Compound & Symmetry & System & Theory & Remark & Result \\
\hline
Zn4Se3S & P-43m & Al on Zn's site, in the growth that favours it most & r²SCAN with HSE06 band edges & - & defect formation energy at the valence band maximum (q = +1) -1.44 eV; defect formation energy at the valence band maximum (q = 0) 1.11 eV \\
magnesium zirconium nitride (Mg4ZrN4) & P-1, No. 2 & zirconium-site vacancy, at the chemical potential limit most favorable to the defect & r²SCAN with HSE06 band edges & further charges may be stable & defect formation energy at the valence band maximum (q = -2) 9.90 eV; defect formation energy at the valence band maximum (q = -3) 11.55 eV; defect formation energy at the valence band maximum (q = -4) 13.95 eV \\
barium zirconium vanadium oxide (BaZrV2O8) & P-3m1, No. 164 & (0001) facet, terminated by a half-occupied layer of Ba over O, from the bulk band edges & DFT-r2SCAN & - & electron affinity χ 2.45 eV \\
lithium magnesium bromide (Li2MgBr4) & Cmmm, No. 65 & sodium replacing magnesium & r²SCAN with HSE06 band edges & further charges may be stable & unpaired-spin count for q = 0 1; unpaired-spin count for q = -1 0.00 \\